DFT results

Q: What does PBEsol give for the band of the Si-O stretch of OH bonded to Si (mixed with the motion of the slab's own bonds; bend of OH bonded to Si; the higher in wavenumber of 2 such; 6 modes per cell) at the reacting site after the step O-SiMe3* + BCl3 → O-BCl2* + SiMe3Cl (earlier: SiMe3(NMe2) binds at O-H and loses NMe2 as HNMe2) on α-cristobalite SiO2(101) with 4.9 single silanols per nm² (1.6 nm² cell) (remark: such values missed their lab check in r2SCAN+rVV10; the product may have lower forms)?
A: The intensity-weighted mean harmonic frequency is 955 1/cm.